DFT results

r2SCAN predicts that the (010) surface of neodymium metaphosphate (C222_1) (outermost layer 2 O, subsurface 2 P) (remark: 4f levels left out) has an energy of occupied surface states above the valence band maximum of 1.35 eV, an energy of the lowest unoccupied surface state below the CBM of 0.15 eV and an isotropic part of the surface stress tensor (positive for tension) of 1.6 N/m.
r2SCAN+rVV10 gives the (010) surface of C5H10N7NaO2 (P-1) (ending in H over O) an energy of occupied surface states above the valence band maximum of 0.14 eV and an isotropic part of the surface stress tensor (positive for tension) of 0.1 N/m.
r2SCAN predicts that the (100) surface of CaCr(PO4)2 (C2/m) (outermost layer O, subsurface O) has an energy of occupied surface states above the valence band maximum of 0.21 eV and an isotropic part of the surface stress tensor (positive for tension) of 0.6 N/m.
r2SCAN predicts that the (331) surface of cubic K2SiF6 (Fm-3m) (ending in 2 F over KF) has an energy of occupied surface states above the valence band maximum of 0.42 eV and an isotropic part of the surface stress tensor (positive for tension) of 0.1 N/m.
r2SCAN+U predicts that the (110) surface of GaCrTeO6 (P4_2nm) (outermost layer 3 O, subsurface Ga2Cr2Te2O6) has an energy of occupied surface states above the valence band maximum of 0.20 eV, an energy of the lowest unoccupied surface state below the CBM of 1.24 eV and an isotropic part of the surface stress tensor (positive for tension) of 0.8 N/m.
r2SCAN gives the (011) surface of BaZn2(BO3)2 (P2_12_12_1) (outermost layer Zn, subsurface BO4) an energy of occupied surface states above the valence band maximum of 1.03 eV, an energy of the lowest unoccupied surface state below the CBM of 0.18 eV and an isotropic part of the surface stress tensor (positive for tension) of -0.9 N/m.
r2SCAN gives the (211) surface of HZO (P4/nbm) (outermost layer O (out of HfZrO2), subsurface a half-occupied layer of O, a half-occupied layer of O, HfZrO (out of HfZrO2) and HfZrO2) an energy of occupied surface states above the valence band maximum of 1.18 eV and an isotropic part of the surface stress tensor (positive for tension) of 4.7 N/m.
r2SCAN predicts that the (0001) surface of CaRu2O6 (P-31m) (outermost layer a half-occupied layer of Ca, subsurface 3 O) has an energy of occupied surface states above the valence band maximum of 0.22 eV and an isotropic part of the surface stress tensor (positive for tension) of -2.9 N/m.
r2SCAN predicts that the (31-1) surface of thorium titanate (C2/c) (outermost layer 2 O, subsurface O) has an energy of occupied surface states above the valence band maximum of 0.13 eV and an isotropic part of the surface stress tensor (positive for tension) of 2.1 N/m.
r2SCAN+rVV10 predicts that the (110) surface of C2H10F10N2Np2 (C2/c) (outermost layer a half-occupied layer of F, subsurface F) has an energy of occupied surface states above the valence band maximum of 0.78 eV and an isotropic part of the surface stress tensor (positive for tension) of 0.8 N/m.
r2SCAN gives the (01-1) surface of Tb2Si2O7 (P-1) (ending in O over TbO2) (remark: 4f levels left out) an energy of occupied surface states above the valence band maximum of 0.39 eV, an energy of the lowest unoccupied surface state below the CBM of 0.63 eV and an isotropic part of the surface stress tensor (positive for tension) of 0.9 N/m.
r2SCAN gives the (110) surface of Cu2V2O7 (Fdd2) (ending in 3 O (out of CuVO4) over CuVO (out of CuVO4) and V) an energy of occupied surface states above the valence band maximum of 0.14 eV and an isotropic part of the surface stress tensor (positive for tension) of 0.2 N/m.